{"formula": "MgSn3O4", "sg": "Pm", "xc": "PBEsol", "formation energy [eV/atom]": -1.6}
{"formula": "WCoIr", "sg": "Imma", "xc": "vdW-DF-cx", "remark": "doubtful: the smearing may have much effect on the result", "magnetic moment [μB/atom]": 0.3}
{"formula": "trirutile-type MgBi2O6", "xc": "r2SCAN", "volume [Å³/atom]": 13}
{"formula": "hexagonal InN", "xc": "PBEsol", "lowest optical phonon at the zone centre (negative if imaginary) [cm⁻¹]": 75.74}
{"formula": "NaLaHfTiO6", "sg": "F-43m", "xc": "PBE", "remark": "doubtful", "electron effective mass [m_e]": 0.67}
{"formula": "ZrTi3Si4", "sg": "Pmm2", "xc": "PBEsol", "formation energy [eV/atom]": -0.6}
{"formula": "Zn6S3Se2Te", "sg": "P3m1", "xc": "PBEsol", "remark": "doubtful: it includes the strain energy of another functional's geometry", "formation energy [eV/atom]": -0.7}
{"formula": "BaAl4", "sg": "I4/mmm", "xc": "LDA", "density of states within about 0.2 eV of the Fermi level [states/eV per atom]": 0.288}
{"formula": "Bi5SbSeTe8", "case": "atomically thin sheet, +2% equibiaxial in-plane strain", "xc": "r2SCAN", "electron affinity [eV]": 4.8}
{"formula": "MgBa2TeO6", "sg": "Fm-3m", "xc": "MACE-MPA-0 (machine-learned potential)", "shear modulus (Hill average) [GPa]": 62.65, "Young's modulus (Hill average) [GPa]": 156.6, "elastic constant C11 [GPa]": 157.8, "elastic constant C12 [GPa]": 77.43, "elastic constant C44 [GPa]": 84.38, "Poisson's ratio (Hill average)": 0.250}
{"formula": "AlBAs2", "sg": "I2_12_12_1", "case": "uniaxially strained by -2% along [001]", "xc": "r2SCAN", "electron effective mass [m_e]": 0.35}
{"formula": "Zn3PBi", "sg": "Pmm2", "case": "+1.6% (001) biaxial strain", "xc": "PBEsol", "remark": "doubtful", "energy relative to the unstrained cell [meV/atom]": 1.574}